Simulation summary

As4 B1 Ga3 in P4̄3m; GFN1-xTB (tight binding); hardness (Vickers, empirical estimate): 4.830 GPa; aggregate compressional wave velocity VP: 4.666 km/s; speed of sound (shear waves, polycrystal): 2.495 km/s; Debye temperature (elastic): 300.8 K
Nb1 Re1 S2 Se2 in P6̄m2, -3% biaxial strain in the (0001) plane; optB88-vdW; calculated band gap Eg: 0.00 eV
BaCa2F6 in P-3m1, -1.6% biaxial strain in the (0001) plane; HSE06@PBE; calculated Eg^dir: 8.918 eV
alpha-gallium oxide, -0.8% biaxial strain in the (0001) plane; HSE06@PBE; calculated Eg^dir: 4.718 eV; vs observed: unstrained Ga2O3 (corundum, R-3c): smallest direct gap 5.32 eV